Simulation summary

FeNbS2Se2 [P-6m2] by rVV10 (remark: without LO-TO splitting) -> highest-frequency Γ mode without LO–TO splitting 379 1/cm
BaAlGaO3Br2 [P-62c, hexagonal] by SevenNet-0 (machine-learned potential) (remark: without LO-TO splitting) -> highest-frequency Γ mode without LO–TO splitting 808 1/cm
PtTe2, freestanding sheet by PET-OMAD-S (machine-learned potential) (remark: without LO-TO splitting) -> highest-frequency Γ mode without LO–TO splitting 188 1/cm
SbSe3 [P4/mmm, tetragonal], +1.8% [001]/[100] shear strain by PET-OMat-S (machine-learned potential) (remark: without LO-TO splitting) -> highest-frequency Γ mode without LO–TO splitting 108 1/cm
NiAs-type NiTe [P6_3/mmc, hexagonal], under uniaxial strain of -3% in the [0001] direction by DFT (LDA) (remark: without LO-TO splitting) -> highest-frequency Γ mode without LO–TO splitting 250 1/cm
SrHfO3 [Imma, orthorhombic] by DFT-PBE (remark: without LO-TO splitting) -> highest-frequency Γ mode without LO–TO splitting 796 1/cm
HfZrSe4 [P-4m2, tetragonal], external pressure of 1 GPa by DFT-PBEsol (remark: without LO-TO splitting) -> highest-frequency Γ mode without LO–TO splitting 234 1/cm
Cu5Hg [P3m1, trigonal] by PET-OMAD-S (machine-learned potential) (remark: without LO-TO splitting) -> highest-frequency Γ mode without LO–TO splitting 251 1/cm